DFT results

At the rev-vdW-DF2 level, outward diffusion of N at the Si-terminated hexagonal MoSi2(10-11) surface (the most weakly bound atom of an adsorbed layer of 9.8 N atoms/nm² (7 per cell), with the others left on the surface, from its most stable site up to 2.15 Å deep to that on the surface) (remark: not checked against measurements; the layer reconstructs the surface, and other reconstructions may be lower; a whole plane shifted sideways, so it may depend on the slab's size; the highest saddle may be that of a move along the surface; rough, as the saddle is mainly a motion of other atoms) shows a shift in activation energy due to zero-point vibrations of -0.03 eV and an attempt frequency at 300 °C of 7.8e+12 s⁻¹.